AlYCu2 (#225) was studied in PET-OMAD-S (machine-learned potential) (remark: without LO-TO splitting), where its top zone-centre optical mode equals 238 1/cm.
CdZn4S2Se3 (#44) (biaxial ε_∥ = -3%, (100) plane) was studied in DFT-PBEsol, where its average volume per atom equals 21.4 Å^3/atom.